Calculated properties

## CsSc(SO₄)₂ (P3̄m1, no. 164)
DFT-HSE06 results
calculated Eg^dir: 6.25 eV

## Li(NH3)I (Cmc21)
rev-vdW-DF2 results
average volume per atom: 16.1 Å³/atom

## MgZn₃Ti₂O₈ (C2/c, no. 15)
DFT-r2SCAN results
average volume per atom: 10.7 Å³/atom

## NiCoF₆ (R3̄, no. 148)
r2SCAN+U results
crystal density: 4.39 g cm⁻³
E_hull (compound itself excluded from the hull): 28 meV atom⁻¹